Calculated properties

| crystal | system | theory | remark | result |
|---|---|---|---|---|
| freestanding ZrO₂ membrane with (111) faces and 5 cation layers, derived from the centrosymmetric Pbcn polymorph | indexed on a 5.0 × 5.6 × 5.2 Å cell, with 1 HF taken up on each face per 48 Å² cell | r2SCAN+rVV10 | not checked against measurements; the Pbcn crystal isn't quite a minimum; it may have no barrier to the lower form; only metastable | average bond length d_avg in cation layer 1 from the surface (mean of both sides of the slab) 2.069 Å; average bond length d_avg in cation layer 2 from the surface (mean of both sides of the slab) 2.097 Å; average bond length d_avg in cation layer 3 from the surface (mean of both sides of the slab) 2.096 Å |
| polar o-phase (Pca21) HfO₂ (100) film with 6 layers of metal ions and vacuum on both sides | polar axis c, with 1 NH3 taken up on each face per 25 Å² cell | r2SCAN+rVV10 | not checked against measurements; sensitive to the arrangement of H | ⟨d_bond⟩ in cation layer 1 from the higher-E_vac face 2.117 Å; ⟨d_bond⟩ in cation layer 2 from the higher-E_vac face 2.124 Å; ⟨d_bond⟩ in cation layer 3 from the higher-E_vac face 2.127 Å; ⟨d_bond⟩ in cation layer 4 from the higher-E_vac face 2.125 Å; ⟨d_bond⟩ in cation layer 5 from the higher-E_vac face 2.115 Å; ⟨d_bond⟩ in cation layer 6 from the higher-E_vac face 2.071 Å |